tetragonal Ti2WHf3 (P4/mmm) by MACE-MPA-0 (machine-learned potential) → E_f 0.13 eV atom⁻¹
CO2 (Pa-3), at 3 GPa by DFT (LDA) → calculated energy gap 6.83 eV
rhombohedral CsTmS2 (R-3m), +1% biaxial strain parallel to (0001) by DFT-PBEsol (remark: doubtful: the reference from which the result counts may be unsound) → ΔE vs. the undeformed cell -7.307 meV per atom
monoclinic AlBiO3 (C2/m), +1% biaxial strain parallel to (001) by DFT-HSE06 → calculated energy gap 3.57 eV